compound, space group, case, method, N–Ge bond length at the defect [Å], net integrated spin magnetization [μ_B]
wurtzite AlN, P6_3mc, "Ge_Al–N_i complex, Cs-symmetric defect, net charge -2", DFT-r2SCAN, 1.771, 0